Calculated properties

crystal; symmetry; case; method; result
Tl5At2Br3; C2/m, #12; -; r2SCAN+rVV10; "ΔE_hull 39 meV/atom; theoretical density 7.13 g/cm^3; DFT+SOC formation energy -0.663 eV/atom"
BiCrO4; Fddd; -; r2SCAN+U; "magnetization 0.14 T; spin polarisation at the Fermi level 100 %"
NiRhSi2 (nickel rhodium silicide); P4mm, #99; -; r²SCAN; "Ni 3d partial density of states at the Fermi level per eV per Ni atom 0.21; Rh 4d partial density of states at the Fermi level per eV per Rh atom 0.42; Si 3p partial density of states at the Fermi level per eV per Si atom 0.19"
YScAl; Cmcm; -; r²SCAN; "stiffness matrix element C11 88.3 GPa; stiffness matrix element C12 47.8 GPa; stiffness matrix element C13 54.8 GPa; stiffness matrix element C22 134 GPa; stiffness matrix element C23 6.1 GPa; stiffness matrix element C33 130 GPa"
La2Ir4Ga3Sn intermetallic; P-4m2, #115; -; r²SCAN; "modulus of elasticity in shear 36.5 GPa; Young's modulus (Y) 101 GPa; ν 0.38; theoretical density 11.6 g/cm^3; incompressibility K 141 GPa; universal elastic anisotropy index 0.02"
BiFe2ScO6; R3; -; r2SCAN+U; magnetization M 0.00 μB/atom
Tl2CuAuSe4 (thallium copper gold selenide); I-4, #82; -; r2SCAN+rVV10; "electric field gradient Vzz at Cu 0.45 ×10²¹ V/m²; Cu-site field-gradient asymmetry parameter 0.00; magnitude of the Cu quadrupole coupling constant 2.39 MHz; highest-frequency Cu NQR line 1.20 MHz; electric field gradient Vzz at Se -13.9 ×10²¹ V/m²; Se-site field-gradient asymmetry parameter 0.61"
Sr3Fe2(SeO3)6; R-3c, #167; -; r2SCAN+U; magnetization M 0.00 μB/atom
Nb6WGa; Pm-3; -; r²SCAN; "ε′(633 nm) -6.9; optical dielectric constant (imaginary part, 633 nm) 28"
CrRuRh4 intermetallic; C2/m, #12; 99Ru Mössbauer spectrum; r²SCAN; "Ru isomer shift δ (vs. Ru metal) -0.03 mm/s; quadrupole coupling eQV_zz at the Ru site -0.18 mm/s; electric field gradient Vzz at Ru -2.35 ×10²¹ V/m²; Ru-site field-gradient asymmetry parameter 0.07"
YNiSi (yttrium nickel silicide); I41md, #109; -; r²SCAN; "nearest-neighbour Ni–Si distance 2.28 Å; nearest-neighbour Y–Ni distance 2.98 Å"
KGdFeO3 (potassium gadolinium iron oxide); Cmcm, #63; -; r2SCAN+U; "magnitude of the Gd quadrupole coupling constant 680 MHz; highest-frequency Gd NQR line 343 MHz; electric field gradient Vzz at Fe -5.49 ×10²¹ V/m²; Fe-site field-gradient asymmetry parameter 0.52"